DFT results

Formula; Space group; Case; Theory; Remark; Surface formation energy [J/m²]
W2TaZrC4(010) surface; P2_1/m, #11; film thickness 7.8 Å; r2SCAN meta-GGA; -; 3.07
Al2InP2Sb(010) surface; Imm2, #44; film thickness 12.4 Å; DFT (PBEsol); -; 0.70
PdCa2H4(100) surface; I4/mmm, #139; film thickness 8.8 Å; vdW-DF-cx; doubtful: it includes the strain energy of another functional's geometry; 1.19
Al2NiY(100) surface; Cmmm, #65; film thickness 10.4 Å; MACE-MPA-0 (machine-learned potential); -; 1.35